Calculated properties

PBEsol predicts that ZrPtNi3Pd in R3m has a cell volume per atom of 13.4 Å3/atom. MACE-MPA-0 (machine-learned potential) predicts that Al8C2S7O in Cm has a cell volume per atom of 19.0 Å3/atom. r2SCAN predicts that Nb3Rh7 in C2/m has a cell volume per atom of 14.8 Å3/atom. HISS predicts that Pd3Ni3AgAu2In6 in R3 has a cell volume per atom of 17.9 Å3/atom. r2SCAN gives WAs2 in Cmc21 a cell volume per atom of 17.1 Å3/atom. PBEsol gives Ba2NiPtGe6 in Amm2 a cell volume per atom of 20.4 Å3/atom. PBEsol predicts that Pd4Cu3Al2 in P-3m1 has a cell volume per atom of 13.2 Å3/atom. r2SCAN gives La4AgIn in P4/mmm a cell volume per atom of 31.5 Å3/atom.